Calculated properties

Compound & Symmetry & System & Theory & Remark & Result \\
\hline
tetragonal Rh4CoGa5 & P4/mmm & (110) surface, slab thickness = 4.2 Å & PBEsol & - & electron work function 4.84 eV \\
rhombohedral RhCo3Pt & R3m & (11-20) surface, slab thickness = 6.5 Å & r2SCAN & - & mean NN distance 2.415 Å; film thickness t from the outermost nuclear positions 5.400 Å; minimum nearest-neighbour distance 2.278 Å \\
orthorhombic Ti5Ge2Si & Fmmm & point defect In_Si, 1 in every 4 substituted & HSE06 & - & average DOS within approximately ±0.4 eV of the Fermi level 0.751 states/eV per atom \\
AgCu2Sn4 & - & thin film exposing the (10-11) face, around 7 Å in thickness, indices relative to the ordered structure's axes, outermost Sn exchanged for Bi & PBEsol & - & electron work function 4.18 eV \\
monoclinic Ti3TaC & C2/m & point defect F_C, 1 in every 6 substituted & r2SCAN+SOC & doubtful: it includes the strain energy of another functional's geometry & substitutional energy -1.87 eV \\
orthorhombic ordered Ga0.5Al0.5Sb & Pca2_1 & (100) surface, slab thickness = 15.0 Å & r2SCAN & - & mean NN distance 2.620 Å; film thickness t from the outermost nuclear positions 13.47 Å; minimum nearest-neighbour distance 2.574 Å \\
rhombohedral PtNiF2 & R-3m & (11-20) surface, slab thickness = 7.0 Å & PBEsol & - & average DOS within approximately ±0.2 eV of the Fermi level 0.732 states/eV per atom; near-E_F spin polarization -72.46 %; maximum local spin moment 1.656 Bohr magnetons \\
rhombohedral TiV2C2 & R-3m & - & r2SCAN+D3(BJ) & - & atomic volume 10.4 Å^3/atom \\
tetragonal Sr5Ga2Bi & I4/mcm & - & r2SCAN & - & average DOS within approximately ±0.4 eV of the Fermi level 0.794 states/eV per atom \\
NaCl-type GaTe & - & (001) surface, slab thickness = 14.5 Å & PET-MAD-S 1.6 (machine-learned potential) & - & specific surface energy 0.29 J m⁻² \\
Hg2Zn2S2TeSe & Cm & - & r2SCAN & - & atomic volume 25.5 Å^3/atom \\
orthorhombic FeIrCo4 & Pmmm & (110) surface, slab thickness = 8.2 Å & HSEsol & not the ground state & average DOS within approximately ±0.2 eV of the Fermi level 0.324 states/eV per atom; near-E_F spin polarization -28.72 %; maximum local spin moment 3.317 Bohr magnetons \\
tetragonal Ti2MoAl5 & P4/mmm & point defect Nb_Ti (site 2 of 2), 1 in every 8 substituted & r2SCAN+SOC & - & substitutional energy 0.26 eV \\
TiRhAs & P-62m & (10-10) surface, 16.7 Å film & r2SCAN & - & mean NN distance 2.500 Å; film thickness t from the outermost nuclear positions 15.39 Å; minimum nearest-neighbour distance 2.401 Å \\
rhombohedral ZrPtNi3Pd & R3m & - & r2SCAN & - & computed band gap 0.00 eV \\
A15 V3Au & Pm-3n & point defect Co_Au, 1 in every 8 substituted & rev-vdW-DF2 & doubtful: it includes the strain energy of another functional's geometry & substitutional energy -0.49 eV \\